Relaxed structures from a DFT study of the aqueous equilibrium [Co(H2O2)(O2)(H2O)4]⁺ + HO2⁻ ⇌ [Co(HO2)(H2O2)(O2)(H2O)3] + H2O; ligand, in any protonation state: peroxide

They can include metastable forms and fragments. Learned potentials proposed many of the starting structures.

A dissolved species with 12 outer waters (1 Co, 33 H and 21 O atoms, singlet), relaxed in B3LYP-D4 in a continuum of water:
55
pbc="F F F"
Co -0.347 0.496 -0.025
O 1.467 1.878 1.591
O 1.361 0.723 0.739
O -1.526 -1.932 0.69
O -0.602 -0.945 1.183
O 1.01 -0.066 -2.385
O 0.44 -0.711 -1.234
O -0.084 2.028 -1.241
O -1.147 1.792 1.257
O -2.136 0.134 -0.775
H 1.836 2.57 0.975
H -0.935 -2.7 0.422
H 1.938 0.156 -2.089
H 0.22 1.599 -2.069
H -0.913 2.564 -1.445
H -1.619 1.322 1.994
H -0.333 2.158 1.669
H -2.267 -0.798 -0.483
H -2.181 0.14 -1.782
O 2.571 0.374 3.669
H 2.292 1.016 2.98
H 3.539 0.431 3.687
O 0.707 -4.519 2.848
H -0.045 -4.532 3.46
H 1.049 -3.593 2.882
O -2.133 0.098 3.112
H -1.527 -0.438 2.536
H -1.673 0.185 3.961
O 2.274 -2.457 -0.236
H 2.262 -2.272 0.727
H 1.673 -1.763 -0.608
O 0.024 -4.042 0.164
H 0.187 -4.339 1.089
H 0.868 -3.595 -0.083
O -0.326 -1.3 -4.42
H 0.32 -0.906 -3.79
H -0.021 -1.031 -5.3
O -4.036 2.082 -0.232
H -4.859 1.858 -0.693
H -3.462 1.29 -0.33
O 3.232 0.76 -1.143
H 3.94 0.125 -0.958
H 2.623 0.727 -0.352
O -2.335 0.242 -3.391
H -1.672 -0.342 -3.84
H -3.201 -0.067 -3.696
O 1.57 -1.96 2.475
H 0.777 -1.583 2.019
H 1.97 -1.2 2.956
O -2.222 3.473 -1.74
H -2.953 3.075 -1.202
H -2.107 4.371 -1.394
O 2.224 3.457 -0.468
H 1.39 3.114 -0.855
H 2.898 2.853 -0.828
